First-principles data

Si dangling bond (backed by three C) with added OH near the interface of SiO2 on the polar faces of 4H-SiC (model 2), depth 0.8 Å in the 4H-SiC, SiO₂ on Si-face (0001), interface 1 by DFT (r2SCAN) (remark: one site in one model; its depth differs with its charge; this method missed its lab check) -> equilibrium O-H bond length, charge state 0 0.963 angstrom, harmonic O-H stretch frequency at charge 0 3681 1/cm, anharmonic oxygen-hydrogen stretching wavenumber, charge 0 3448 1/cm, harmonic O–deuterium stretch wavenumber, q = 0 2680 1/cm, anharmonic ν(O-D), q = 0 2556 1/cm